Calculated properties

Ga$_{3}$Al$_{2}$B$_{3}$P$_{8}$ in P222, No. 16, tin substituting for gallium (site 2 of 2), on 1 of 6 sublattice sites by LDA (remark: doubtful: it includes the strain energy of another functional's geometry) -> energy of substitution 1.57 eV
MgSnZn$_{2}$O$_{4}$ in Cm, No. 8, cadmium substituting for zinc (site 2 of 2), on 1 of 8 sublattice sites by HSE06 (remark: doubtful: it includes the strain energy of another functional's geometry) -> energy of substitution 0.73 eV
MgHg$_{5}$SeTe$_{5}$ in P1, No. 1, antimony substituting for tellurium (site 2 of 5), on 1 of 15 sublattice sites by PBEsol -> energy of substitution 0.91 eV
Na$_{2}$ScSbTe$_{4}$ in P2/m, No. 10, titanium substituting for antimony, on 1 of 4 sublattice sites by r2SCAN+rVV10 -> energy of substitution -1.70 eV
PbCdSn2Te4 in P2/m, Ga substituting for Pb, 1 in 4 by rMS-RPBEl (remark: doubtful: it includes the strain energy of another functional's geometry) -> energy of substitution 0.54 eV
Cu7Zn in Fm-3m, Au substituting for Zn, 1 in 4 by OFR2 (remark: doubtful: it includes the strain energy of another functional's geometry) -> energy of substitution 0.23 eV
A15 Nb$_{3}$Al in Pm-3n, No. 223, magnesium substituting for niobium, on 1 of 24 sublattice sites by PBEsol -> energy of substitution 0.50 eV
AlB2-type YB$_{2}$, titanium substituting for yttrium, on 1 of 8 sublattice sites by rev-vdW-DF2 (remark: doubtful: it includes the strain energy of another functional's geometry) -> energy of substitution -0.41 eV
alpha-PbO in P4/nmm, No. 129, cadmium substituting for lead, on 1 of 16 sublattice sites by rVV10 -> energy of substitution 0.90 eV
RuO3 in P6322, S substituting for O, 1 in 18 by HSE06 (remark: doubtful: it includes the strain energy of another functional's geometry) -> energy of substitution -0.30 eV
Y5As3 in P63/mcm, Sc substituting for Y (15-fold site), 1 in 20 by HSE06 -> energy of substitution 0.37 eV
CuAsO$_{4}$ in I-4, No. 82, gold substituting for copper, on 1 of 4 sublattice sites by HSE06 (remark: doubtful: it includes the strain energy of another functional's geometry) -> energy of substitution 0.73 eV
tetragonal zircon BiVO$_{4}$, silver substituting for bismuth, on 1 of 8 sublattice sites by PBEsol -> energy of substitution 5.60 eV
Ca2MgSi2O7 in P-421m, Cu substituting for Mg, 1 in 4 by MACE-MPA-0 (machine-learned potential) -> energy of substitution 4.96 eV
Ga$_{2}$AlPAs$_{2}$ in Cm, No. 8, selenium substituting for arsenic, on 1 of 10 sublattice sites by PBEsol (remark: doubtful: it relaxed to a cell whose proportions differ from the given one's by over 8%) -> energy of substitution 0.44 eV
NaNbO$_{3}$ in R3c, No. 161, cadmium substituting for sodium, on 1 of 8 sublattice sites by LDA (remark: doubtful: it includes the strain energy of another functional's geometry) -> energy of substitution 2.38 eV
AuAg2SiSe4 in I-42m, Sb substituting for Si, 1 in 4 by r2SCAN+SOC (remark: doubtful: it includes the strain energy of another functional's geometry) -> energy of substitution 1.01 eV
Cs$_{2}$As$_{3}$ in Fmmm, No. 69, silicon substituting for arsenic (site 2 of 2), on 1 of 18 sublattice sites by HSE06 -> energy of substitution 0.97 eV
VCoPtPd in I-4m2, Rh substituting for Co, 1 in 8 by r2SCAN (remark: doubtful) -> energy of substitution -0.33 eV
Sr2Au3AgGa4 in C222, In substituting for Au (5-fold site), 1 in 9 by MACE-MPA-0 (machine-learned potential) -> energy of substitution 0.76 eV
CaMg$_{5}$Pt$_{6}$ in Cmmm, No. 65, lead substituting for magnesium (site 2 of 3), on 1 of 15 sublattice sites by r2SCAN -> energy of substitution 1.51 eV
La$_{2}$Cu$_{4}$ZnSi$_{3}$ in C222, No. 21, lead substituting for silicon (4-fold site), on 1 of 9 sublattice sites by r2SCAN -> energy of substitution 0.63 eV
ScAs in P6$_{3}$/mmc, No. 194, titanium substituting for scandium, on 1 of 16 sublattice sites by PBEsol -> energy of substitution 0.94 eV
LaIrSn in P31m, No. 157, arsenic substituting for tin, on 1 of 9 sublattice sites by PBEsol -> energy of substitution -0.08 eV